Computed values

Crystal & Symmetry & Case & Functional & Remark & Result & measured \\
\hline
Pd2In3 & #164 & - & MS2 & - & volume 19.6 Å³ per atom & - \\
Ge2Si5C5 & P3m1 & - & DFT (r2SCAN) & - & density of states within about 0.4 eV of the Fermi level 0.175 states/eV per atom & - \\
BiSbO4 & #115 & - & RPBE & - & density of states within about 0.2 eV of the Fermi level 0.247 states/eV per atom & - \\
Ag2CdTl & #25 & uniaxial [100] strain of -3%, laterally clamped & DFT (PBE) & - & density of states within about 0.2 eV of the Fermi level 0.314 states/eV per atom; uniaxial stress, positive in tension -2.587 GPa & - \\
Ge2NBr & #31 & - & DFT-LDA & - & formation energy -0.30 eV per atom & - \\
In3Tl2AlSb6 & #21 & - & DFT (r2SCAN) & - & density 5.995 g/cm³; mean distance to the nearest neighbour 2.785 Å; lattice constant a 6.534 Å; lattice constant b 19.62 Å; lattice constant c 6.530 Å; mean distance from the Tl site to its 4 nearest neighbours 2.886 Å & - \\
Zr3Cu & #221 & - & DFT (r2SCAN) & - & formation energy 0.07 eV per atom & - \\
ScInN2 & R-3m & +1.5% biaxial strain in the (0001) plane, other dimensions held & AM05 & without LO-TO splitting & highest zone-center phonon frequency 553 cm⁻¹ & - \\
Re2S3Se & - & two-dimensional structure & hybrid DFT (HSE06) & doubtful: this k-mesh is coarse for a metal & work function 5.02 eV & - \\
Al2Zr2O7 & #12 & 12 GPa & DFT (PBEsol) & - & volume 11.2 Å³ per atom & - \\
AlN & - & biaxially strained by +0.8% in the (11-20) plane & DFT (PBEsol) & - & lattice constant a 3.129 Å; lattice constant c 5.024 Å; density 3.218 g/cm³; mean distance to the nearest neighbour 1.896 Å; shortest distance from Al to its first shell of neighbours 1.896 Å; longest distance from Al to its first shell of neighbours 1.913 Å & unstrained AlN (wurtzite, P63mc): a = 3.112, c = 4.981 Å, density 3.26 g/cm³ (300 K) \\
HfSnS4 & #164 & ε_[11-20] = +1%, uniaxial & PBE+D3(BJ) & - & mean transverse strain -0.216 % & - \\